DFT results

Within PBEsol, NbRuO4 (space group I-4m2, No. 119) (remark: doubtful) is found to have a magnetic moment of 0.06 μB per atom.

In the lab, Ni0.75Pt0.25 (alloy) shows a saturation moment per atom of 0.44 μB. Ni3Pt (space group Pmmm, No. 47) was studied in PBEsol, where its magnetic moment equals 0.58 μB per atom.

Within PBE+U, Sr2ScMn3O7 (space group Pmmm) is found to have a magnetic moment of 1.00 μB per atom.

Within PBE, tetragonal rutile VO2 (uniaxial [001] strain of -2.4%) is found to have a magnetic moment of 0.33 μB per atom.

Within PBEsol+U, VHfSe4 (space group P21/c, No. 14) is found to have a magnetic moment of 0.20 μB per atom.

Within r2SCAN, CrScNaO4 (space group P21, No. 4) is found to have a magnetic moment of 0.29 μB per atom.

ordered CdMnSe0.5Te1.5 (space group Cm, No. 8) (ε_biax = +4.5% in the (001) plane) was studied in PBEsol, where its magnetic moment equals 1.25 μB per atom.

Li8Fe3Pt3Si2 (space group R32) was studied in PBE, where its magnetic moment equals 0.41 μB per atom.

Within PBEsol, VBaS3 (space group P63/mmc, No. 194) is found to have a magnetic moment of 0.13 μB per atom.

Within PBE, In7Fe2Y3 (space group R-3m, No. 166) is found to have a magnetic moment of 0.40 μB per atom.

Within PBE, Ru2FeSi (space group Fm-3m) is found to have a magnetic moment of 0.97 μB per atom.

NaMoCs2F6 (space group Fm-3m, No. 225) (ε_biax = -1.2% in the (111) plane) was studied in PBEsol, where its magnetic moment equals 0.30 μB per atom.

SrCaRu2O6 (space group P4/mmm) (at 12 GPa) was studied in HSE03 (remark: doubtful), where its magnetic moment equals 0.40 μB per atom.

Within LDA (VWN), AlAg2Co (space group P3m1, No. 156) (at 5 GPa) (remark: doubtful) is found to have a magnetic moment of 0.20 μB per atom.

Within PBE, NiScMg2 (space group P63cm, No. 185) is found to have a magnetic moment of 0.00 μB per atom.

gamma′-Ni2Fe2N (ε_biax = -2.4% in the (001) plane) was studied in PBE, where its magnetic moment equals 1.26 μB per atom.